Computed values

Formula; Space group; Theory; Remark; Excess enthalpy over a mechanical mixture of Cm NbMo2Se6 and Cm NbW2Se6 [meV per atom]
NbMoWSe6; Cm; HSE03; doubtful: it includes the strain energy of another functional's geometry; -1.301